PBEsol run on YCo5 (space group P6/mmm), +2.25% biaxial strain in the (0001) plane finished: density of states within about 0.2 eV of the Fermi level = 1.554 states/eV per atom, spin polarisation near the Fermi level = -80.92 %, largest spin moment on one atom = 1.609 μB, energy relative to the unstrained cell = 9.814 meV/atom, mean in-plane stress, positive in tension = 4.931 GPa; vs expt.: unstrained YCo5 (CaCu5 type, P6/mmm): ordered moment = 1.74 μB (for Co, neutron diffraction)
PBE run on NbSiO4 (space group Cmmm) finished: density of states within about 0.2 eV of the Fermi level = 0.197 states/eV per atom